O8 S2 Zr1 in Pnma, #62, at 300 K by r²SCAN => lattice thermal conductivity κL 1.5 W/m-K, isotope-pure lattice thermal conductivity (LTC) 1.5 W/m-K, lattice thermal conductivity κL for 100 nm grains 1.4 W/m-K, lattice heat diffusivity 0.67 mm²/s, specific-heat-weighted anharmonic phonon linewidth in percent of frequency 3.2
Br1 Tb1 in R-3m, #166 by r2SCAN+rVV10 => enthalpy of formation -1.45 eV/atom
As1 Fe1 La1 O1 in P4/nmm, #129, (102) surface plane, terminated by FeO over As, from the bulk band edges by HSE => E_vac − E_VBM 4.25 eV
B3 Ca4 La1 O10 in Cm, #8, Ca_La center, in the growth that favours it most by r2SCAN with HSE06 band edges (remark: further charges may be stable) => energy of defect formation with the Fermi level at the gap centre -0.58 eV
Ge1 O1 in P2_12_12_1, #19 by r²SCAN => Ge RMS displacement per axis at 0 K 0.044 Å, O RMS displacement per axis at 0 K 0.061 Å
H1 Sn1 Ti3 in Pm-3m, #221 by r²SCAN => CIELAB a* (+ red, − green) -4
molybdenite (MoS2) in P6_3/mmc, #194, Bi_Mo center by HSE (remark: further charges may be stable) => charge-state transition level (0/−) referenced to the VBM 0.28 eV, charge-state transition level (0/−) under the CBM 1.05 eV, charge-state transition level (−/2−) referenced to the VBM 1.31 eV, charge-state transition level (−/2−) under the CBM 0.02 eV
Cr1 Ir1 Pd2 in P4/mmm, #123 by r²SCAN => EFG tensor eigenvalue Vzz for Ir -3.44 ×10²¹ V/m², EFG asymmetry parameter η at the Ir site 0.00
chalcopyrite AgInSe2 in I-42d, on the r2SCAN+rVV10 structure by G₀W₀@r2SCAN => computed Eg^dir 1.09 eV; vs experiment: band gap = 1.2 eV (chalcopyrite, direct)
amorphous ZnSnO3, Mn on Sn's site, mean over sites, Fermi level at the valence band's top, against δ-Mn and grey Sn by r²SCAN (remark: the same calculation in HSE06 failed its lab check; a learned potential made the glass) => formation energy of the 0 charge state -0.20 eV, formation energy of the -1 charge state 0.91 eV, formation energy of the -2 charge state 3.41 eV
La12Co6Ga in Im-3 by r²SCAN => mean spins by Hirshfeld partitioning (Co) 0.84 μB
C1 Ca4 N4 in Pnma, #62, at 300 K by r²SCAN => intragranular κ_lat along the a axis (grain size 100 nm) 1.8 W/m-K, intragranular κ_lat along the b axis (grain size 100 nm) 5.5 W/m-K, grain-interior phonon thermal conductivity parallel to c at 100 nm grain size 1.6 W/m-K